DFT results

With r2SCAN meta-GGA, we obtain for a Be substitutional on In in cubic In2O3 (In site of point symmetry C2, -1 charge state, Be displaced from the lattice site on relaxation) a distance r(Be–O) to the nearest O (counting atoms neighbouring Be or its initial position) of 1.60 Å, a Be–O bond-stretching force constant (closest O atom among the neighbours of Be and of its original site) of 7.2 eV/Å², a 2nd shortest Be–O distance, counting neighbors of Be and of its unrelaxed position of 1.62 Å, a longitudinal force constant between Be and the 2nd nearest of the O atoms neighboring it or its starting site of 5.9 eV/Å², a Be–O distance for the 3rd nearest O atom among the neighbors of Be and of its initial site of 1.66 Å and a longitudinal spring constant between beryllium and its 3rd nearest oxygen atom among the neighbors of its relaxed and initial positions of 3.6 eV/Å².